{"compound": "AlCuSe₂", "space_group": "P4₂/m", "method": "PBEsol", "remark": "without LO-TO splitting", "highest zone-center phonon frequency [cm⁻¹]": 426}